{"formula": "tetragonal NaC (sodium carbide)", "sg": "I4₁/acd", "case": "(1 1 0) surface plane, 11.8-Å-thick slab", "xc": "CHGNet 0.3.0 (machine-learned potential)", "surface energy γ [J/m²]": 0.34}